## abstraction ReCl5(g) + CH3(g) → ReCl4(g) + CH3Cl(g)
ωB97X-D3(BJ) results
Hirshfeld partial charge on the Re atom of the first product: 0.44 e
new C–Cl bond length in the second product: 1.77 Å
Mayer bond order of the new C-Cl bond in the second product: 0.97
Hirshfeld charge at the C center of the second product: -0.08 e